Calculated properties

additional O atom in a-TiN, not ZPE-corrected, lowest-energy site of one cell, surrounding Ti atoms at 1.95, 1.99, 2.02 and 2.05 Å; PBEsol on rescaled r2SCAN geometries (remark: not checked against measurements; a learned potential made the glass); lowest site solution energy per atom referenced to gaseous O2 in its triplet state: -4.57 eV
Mo_2 supported on CH3-passivated Si(111), every top-layer Si atom capped by a single CH3, lowest-energy structure found, unreacted with the surface; r2SCAN+rVV10 (remark: this method missed its lab check; an atom lies within the surface; includes the cost of raising sunken adatoms to the surface; rests on an intact structure that is metastable against reacting with the surface); cluster binding energy per atom vs. separated adatoms on the surface (positive = bound): -0.38 eV; ΔE for detaching one adatom to infinite separation on the surface: -0.76 eV
clean (10-10) surface of AlN, Cl atom (bonded to Mo, and to Al of the surface) of intact adsorbed MoO2Cl2, θ = 1.08 nm⁻²; HSE06 ΔSCF on r2SCAN+rVV10 geometries (remark: its lab check passed, but had no case like this; partly dissociated, with a bond stretched by over 18%; at best metastable, as a reacted form is lower); BE(Cl 2p3/2) relative to E_vac of the surface prior to adsorption (single-line experimental calibration): 204.20 eV
the second transition state in the aqueous cleavage of the Si-O bond of SiF3-OSi(OH)F2 (a cluster model of SiO2) by H3PO4, 3 further explicit waters, etchant at 1 mol/L, associative path; at this point: Si-O forms; B3LYP-D4/C-PCM; length of the Si–O bond to the leaving group: 1.678 angstrom; magnitude of the unstable-mode frequency: 44 cm-1; incipient Si–O bond length: 2.862 angstrom; entering group–reaction centre–leaving group angle: 79 deg
amorphous SiO2 with 4.1 OH per nm², pentanenitrile adsorbed, 1.45 nm² cell; transition-state theory on rev-vdW-DF2//r2SCAN+rVV10 (remark: not checked against measurements; one patch of a glass that a learned potential made; the slab has a lower form); activation energy for molecular desorption from the Arrhenius equation at 250 °C: 1.09 eV; decadic logarithm of the molecular desorption rate constant in s⁻¹ at 150 °C: 5.2; decadic logarithm of the molecular desorption rate constant in s⁻¹ at 250 °C: 7.7; decadic logarithm of the molecular desorption rate constant in s⁻¹ at 350 °C: 9.4; decadic logarithm of the molecular desorption rate constant in s⁻¹ at 450 °C: 10.6
beta-Ga2O3 (C2/m), carbon interstitial, lowest-energy configuration for each charge state; DFT-r2SCAN (remark: not checked against measurements); V_rel (q = +2, EF = VBM): 11.2 Å³; relaxation volume in charge state +2 with the Fermi level at the conduction band minimum: 25.7 Å³; dΔE_f/dε for (001) in-plane biaxial strain (positive in tension), q = +2, εF = 0 at the VBM: 16 meV/%; slope of defect formation energy vs. tensile strain, uniaxial stress along [100], charge +2, Fermi level at the valence band edge: 73 meV/%
gas-phase reaction In(dmap) → In + dmap, dmap: 1-dimethylamino-2-propoxo; PBE0-D3(BJ) (remark: not checked against measurements; spin-orbit coupling is treated only roughly); bond dissociation enthalpy (BDE) at 298 K: 348.1 kJ/mol; ΔS(298 K, 1 bar) for the reaction: 136 J/(mol K)
SiH2I2(ads) → SiHI2(ads) + H(ads) on CoSi2(111) (Si termination, Si precoverage 16.1 nm⁻²), supercell area of 1.12 nm²; RPBE//rev-vdW-DF2 (remark: the reactant is unbound in this method, so this means little); activation energy (Ea) relative to the adsorbed reactant state: 0.59 eV
zinc blende Ge0.5Si0.5, copper interstitial, ordered model, q = +1; DFT-HSE06 (remark: its small supercell probably lowers the symmetry); Cu self-force constant along the softest principal axis: 2.4 eV/Å²; intermediate principal on-site spring constant k_mid of copper: 2.4 eV/Å²; on-site force constant of Cu along the stiffest direction: 2.5 eV/Å²
hydroxylated m-ZrO2(-111) surface (4.5 bridging OH/nm²), MoO2Cl2 adsorbed on a full inhibitor layer of trimethoxy(propyl)silane (bound by Si(nPr)(OMe)3 + H* → SiC5H13O2* + CH4O; 2.3 per nm²), less one molecule per cell,, surface cell area 1.33 nm²; r2SCAN+rVV10; minimum interatomic distance between Cl of the adsorbed molecule and Zr of the substrate surface: 2.71 angstrom; minimum interatomic distance between O of the adsorbed molecule and Zr of the substrate surface: 2.24 angstrom; minimum interatomic distance between Mo of the adsorbed molecule and O of the substrate surface: 2.04 angstrom; precursor Mo height above the top non-hydrogen atom of the undisturbed layer: -3.4 angstrom; Bader net charge of the adsorbate: -0.26 e
the aqueous cleavage of the Si-O bond of SiF3-OSi(CH3)3 (a cluster model of a silylated oxide or low-k film) by water, 3 further explicit waters, in pure water, associative path; ωB97M-V/C-PCM//B3LYP-D4 (remark: this method missed its lab check); free energy of adduct intermediate IM3 with respect to the isolated reactants at 25 °C: 32.0 kJ/mol; G_rel of the 4th TS (Si–O bond-breaking step, 25 °C, separated reactants as reference): 48.3 kJ/mol; relative Gibbs energy of the post-reaction complex (25 °C, separated reactants as zero): 43.3 kJ/mol
amorphous In-Ga-Zn oxide (In:Ga:Zn = 2:1:1), O atom (bonded to 1 Ga and 2 Zn at 1.82 to 1.89 Å), defect-free, quenched sample 2; r2SCAN with semicore states (remark: such values missed their lab check; a learned potential made the glass); C_Q(¹⁷O): 5.33 MHz
m-phase HfO2 (P21/c) with a silicon content of 6.25% of all cations, Hf30Si2O64 SQS supercell, one configuration, matched to the polar phase's (111) plane at -2% biaxial strain, own lowest-energy orientation; r2SCAN+rVV10 (remark: the monoclinic phase is strongly distorted); V per cation: 33.86 Å³; average biaxial film stress σf (compressive negative): -2.3 GPa
*SiHCl2 → *SiCl2 + *H over Ru(0001); RPBE//rev-vdW-DF2; activation energy (Ea) relative to the adsorbed reactant state: 0.01 eV
imidazole adsorbed on bare W(110), adsorbed as the whole molecule, 0.88 per square nanometre; rev-vdW-DF2 (remark: the same calculation in r2SCAN+rVV10 missed its lab check); E_slab+ads − E_slab − E_ads,free: -2.52 eV
gaseous SH(OiPr), name: hydrido(isopropoxo)sulfur; PBE0-D3(BJ)//ωB97X-D3(BJ) (remark: not checked against measurements; the ion is at best metastable); IE_ad: 8.38 eV